DFT results

crystal & space group & case & theory & remark & result \\
\hline
alpha-Al2O3 & R-3c & Si on Al's site next to a vacancy of O, charge -2, spin 1/2, about C1 symmetry, nucleus: Al with 5 O at 1.79 to 2.16 Å, 2.33 Å from the atom with the most spin & HSE06 & the isotropic part lacks core polarization & ²⁷Al isotropic hyperfine coupling constant 110 MHz; ²⁷Al anisotropic hyperfine constant b (A∥ = a + 2b) 5.99 MHz \\
aqueous-phase Si–N bond breaking by H$_3$PO$_4$ in silicon nitride modeled by the Si(NH$_2$)$_2$(OH)-N(SiH$_3$)$_2$ cluster & - & extra explicit waters: 3, etchant: 1 M, mechanism: associative & ωB97M-V/SMD//B3LYP-D4 & this method missed its lab check; probably overstates the barrier, as another protonated group would leave first; ωB97M-V's Si-N barriers are far below those from measured etch rates & overall free-energy barrier ΔG‡ (25 °C, largest climb from the reactants or any earlier minimum, even an off-pathway one) 55.1 kJ mol⁻¹; log10 of the pseudo-first-order Eyring rate constant per bond in s⁻¹ at 25 °C and 1 mol/L etchant 3.1 \\